Formula & Space group & Method & Calculated band gap [eV] \\
\hline
trigonal Be$_2$Tl$_3$NaF$_8$ & P-3m1 & HSE06 & 5.26 \\
K2CdFeF6 & I4/mmm & HSE06 & 2.51 \\